First-principles data

[r2SCAN+D3(BJ)] Zn3SiSe2F6 (P-3m1): ΔH_f = -2.08 eV/atom
[r²SCAN] monoclinic Cd2AgCu3Si2O4Te4 (C2, No. 5): ΔH_f = -0.78 eV/atom
[optPBE-vdW] rhombohedral PbBi2FeO6 (R3, No. 146), R3 configuration, 29% heteroatomic pairs (remark: doubtful: it includes the strain energy of another functional's geometry): ΔH_f = -1.27 eV/atom
[PET-OMAD-S (machine-learned potential)] triclinic ordered CuInSeTe0.5S0.5 (P1, No. 1): ΔH_f = -0.37 eV/atom
[GGA-PBEsol] tetragonal Al3Ni2Ir3Ti2 (P4mm, No. 99): ΔH_f = -0.79 eV/atom
[PET-OMat-S (machine-learned potential)] Ba2TaPt4Si3 (P-4m2): ΔH_f = -0.66 eV/atom
[r²SCAN] orthorhombic Ta6Nb2HfC6 (Immm, No. 71): ΔH_f = -0.72 eV/atom
[WC] cubic SnC2N4 (Pn-3m, No. 224): ΔH_f = 0.46 eV/atom
[r2SCAN-L] hexagonal Mg3Pd2Y (P6/mmm, No. 191): ΔH_f = -0.52 eV/atom
[HSE] trigonal CdBAsO5 (P3121, No. 152): ΔH_f = -1.66 eV/atom
[BEEF-vdW] ZnSnS3 (R-3) (remark: doubtful: it includes the strain energy of another functional's geometry): ΔH_f = -0.51 eV/atom
[r2SCAN+D3(BJ)] tetragonal Hg4BeSe5 (I-4, No. 82) (remark: doubtful: it includes the strain energy of another functional's geometry): ΔH_f = -0.35 eV/atom
[MS-PBEl] monoclinic Co2Y4Mg3 (P2/m, No. 10) (remark: doubtful: it includes the strain energy of another functional's geometry): ΔH_f = -0.13 eV/atom
[HSE] hexagonal TlBr2I (P63/mmc, No. 194): ΔH_f = -0.59 eV/atom
[LAK] Sc4GaC2Pb (P-6m2) (remark: doubtful: it includes the strain energy of another functional's geometry): ΔH_f = -0.62 eV/atom
[GGA-PBEsol] orthorhombic TaW2TiSi4 (Pmm2, No. 25): ΔH_f = -0.29 eV/atom
[DFT-LDA] trigonal Hf2ZrSe6 (P-31m, No. 162) (remark: doubtful: it includes the strain energy of another functional's geometry): ΔH_f = -1.33 eV/atom
[HSE] tetragonal copper(II) tantalate (P-421m, No. 113) (remark: doubtful: it includes the strain energy of another functional's geometry): ΔH_f = -2.44 eV/atom
[SCAN] orthorhombic Au2Ni (Cmmm, No. 65) (remark: doubtful: it includes the strain energy of another functional's geometry): ΔH_f = 0.09 eV/atom
[r2SCAN+SOC] hexagonal SnIrZr (P-62m, No. 189): ΔH_f = -0.81 eV/atom
[r²SCAN] trigonal PtZrSe2Te2 (P-3m1, No. 164) (remark: doubtful: it includes the strain energy of another functional's geometry): ΔH_f = -0.99 eV/atom
[PET-OMat-S (machine-learned potential)] LiMgSc8Au2Zn4 (P2/m): ΔH_f = -0.39 eV/atom
[DFT-LDA] Ni3Cu3Ga2 (Pmmm) (remark: doubtful: it includes the strain energy of another functional's geometry): ΔH_f = -0.27 eV/atom
[MS0] cubic NbTi3N (Pm-3m, No. 221): ΔH_f = -0.78 eV/atom